Computed values

## non-crystalline In–Ga–Zn oxide with [In]:[Ga]:[Zn] = 4:1:1, In atom (bonded to 6 O; 2.87 Å from the defect) at interstitial H (charge +1; as a hydroxyl; nearest metals In at 2.7 Å, Zn at 2.7 Å, Zn at 2.8 Å, In at 2.8 Å and In at 2.9 Å)
r2SCAN results
remark: such values missed their lab check, which had only other elements; a learned potential made the glass
¹¹⁵In NQCC (C_Q): 264 MHz
asymmetry parameter η of the electric field gradient tensor: 0.54

## a-InZnO (In:Zn = 2:1), In atom (neighbours O at 2.11, 2.12, 2.13 and 2.25 Å; H at 1.82 Å; nearest metal Zn at 3.19 Å; 1.82 Å from the defect) at an O vacancy holding one H (charge +1; as H on metal; the missing O was bonded to 4 In; nearest metals In at 1.9 Å, In at 2.4 Å, In at 2.4 Å, In at 2.8 Å and Zn at 3.5 Å)
HSE06 on r²SCAN geometries results
remark: such values missed their lab check, which had only other elements; a learned potential made the glass
¹¹⁵In NQCC (C_Q): -122 MHz
asymmetry parameter η of the electric field gradient tensor: 0.69

## non-crystalline In–Ga–Zn oxide with [In]:[Ga]:[Zn] = 1:3:2, In atom (with a share of the trapped electrons; neighbours O at 2.09, 2.10, 2.22 and 2.26 Å; nearest metal Ga at 2.68 Å; 2.65 Å from the defect) at interstitial H (charge -1; as a hydroxyl; nearest metals Ga at 2.4 Å, Zn at 2.4 Å, In at 2.7 Å, Ga at 3.0 Å and Ga at 3.0 Å)
r2SCAN results
remark: such values missed their lab check, which had only other elements; a learned potential made the glass; metals trap two of the electrons, and in HSE06 such forms are almost never as stable as charge +1
¹¹⁵In NQCC (C_Q): 351 MHz
asymmetry parameter η of the electric field gradient tensor: 0.55

## a-InZnO (In:Zn = 1:3), In atom (bonded to 5 O; 3.42 Å from the defect) at an O vacancy (charge +2; the missing O was bonded to 2 In and 2 Zn; nearest metals Zn at 2.1 Å, Zn at 2.5 Å, In at 2.5 Å, Zn at 2.9 Å and In at 2.9 Å)
LAK on r²SCAN geometries results
remark: such values missed their lab check, which had only other elements; a learned potential made the glass; includes a lasting rearrangement of the glass; the sign means little, as η is near 1
¹¹⁵In NQCC (C_Q): 214 MHz

## a-InZnO (In:Zn = 1:2), In atom (bonded to 5 O; 2.90 Å from the defect) at an O vacancy with one H 2.9 Å away (charge -1; as H on metal; the missing O was bonded to 1 In and 3 Zn; the metals nearest to the vacant site are Zn at 1.5 Å, Zn at 1.6 Å, Zn at 1.9 Å, In at 2.7 Å and In at 2.9 Å)
HSE06 on r²SCAN geometries results
remark: such values missed their lab check, which had only other elements; a learned potential made the glass; metals trap two of the electrons, and in HSE06 such forms are almost never as stable as charge +1
¹¹⁵In NQCC (C_Q): 190 MHz

## amorphous In2O3, In atom (bonded to 5 O at 2.09 to 2.23 Å) (the higher in coupling of 2 such), defect-free, quenched sample 7
r²SCAN with semicore states results
remark: such values missed their lab check, which had only other elements; a learned potential made the glass
¹¹⁵In NQCC (C_Q): 285 MHz

## non-crystalline In–Ga–Zn oxide with [In]:[Ga]:[Zn] = 10:1:1, In atom (bonded to 6 O; 3.78 Å from the defect) at interstitial H (charge -1; as a hydroxyl; nearest metals In at 2.7 Å, In at 2.8 Å, Zn at 2.9 Å, In at 3.2 Å and In at 3.3 Å)
r2SCAN results
remark: such values missed their lab check, which had only other elements; a learned potential made the glass; it may ionize in a larger cell; metals trap two of the electrons, and in HSE06 such forms are almost never as stable as charge +1
¹¹⁵In NQCC (C_Q): -320 MHz
asymmetry parameter η of the electric field gradient tensor: 0.61

## non-crystalline In–Ga–Zn oxide with [In]:[Ga]:[Zn] = 3:1:2, In atom (bonded to 6 O; to 7 O without the defect; 2.93 Å from the defect) at interstitial H (charge +1; as a hydroxyl; nearest metals Ga at 2.3 Å, In at 2.7 Å, In at 2.7 Å, In at 2.9 Å and In at 2.9 Å)
r2SCAN results
remark: such values missed their lab check, which had only other elements; a learned potential made the glass; includes a lasting rearrangement of the glass
¹¹⁵In NQCC (C_Q): -187 MHz
asymmetry parameter η of the electric field gradient tensor: 0.09

## a-InGaO (In:Ga = 1:5), In atom (neighbours O at 2.06, 2.08, 2.18, 2.18 and 2.23 Å; nearest metal Ga at 3.12 Å; 1.93 Å from the defect) at an O vacancy (charge +2; the missing O was bonded to 1 In and 2 Ga; nearest metals In at 1.9 Å, Ga at 2.0 Å, Ga at 2.6 Å, Ga at 2.7 Å and In at 3.3 Å)
LAK on r²SCAN geometries results
remark: such values missed their lab check, which had only other elements; a learned potential made the glass; includes a lasting rearrangement of the glass; the sign means little, as η is near 1
¹¹⁵In NQCC (C_Q): 211 MHz
asymmetry parameter η of the electric field gradient tensor: 0.95

## a-InGaO (In:Ga = 2:1), In atom (bonded to 5 O and 1 H; to 6 O without the defect; 2.33 Å from the defect) at an O vacancy holding one H (charge +1; as H on metal; the missing O was bonded to 4 In; nearest metals In at 2.2 Å, In at 2.2 Å, In at 2.4 Å, In at 2.6 Å and In at 3.6 Å)
LAK on r²SCAN geometries results
remark: such values missed their lab check, which had only other elements; a learned potential made the glass
¹¹⁵In NQCC (C_Q): -411 MHz

## non-crystalline In–Ga–Zn oxide with [In]:[Ga]:[Zn] = 3:2:1, In atom (bonded to 5 O; to 4 O without the defect; 3.50 Å from the defect) at interstitial H (charge -1; as H on metal; nearest metals In at 1.8 Å, Zn at 2.1 Å, Ga at 2.7 Å, Zn at 3.1 Å and Ga at 3.5 Å)
LAK on r²SCAN geometries results
remark: such values missed their lab check, which had only other elements; a learned potential made the glass; usually not the lowest form at this charge
¹¹⁵In NQCC (C_Q): -376 MHz

## amorphous In-Ga-Zn oxide (In:Ga:Zn = 3:1:1), In atom (bonded to 5 O; 3.95 Å from the defect) at interstitial H (charge -1; as a hydroxyl; nearest metals Zn at 2.6 Å, In at 2.9 Å, In at 2.9 Å, Ga at 3.0 Å and In at 3.1 Å)
r2SCAN results
remark: such values missed their lab check, which had only other elements; a learned potential made the glass; it may ionize in a larger cell; metals trap two of the electrons, and in HSE06 such forms are almost never as stable as charge +1
¹¹⁵In NQCC (C_Q): 73 MHz
asymmetry parameter η of the electric field gradient tensor: 0.77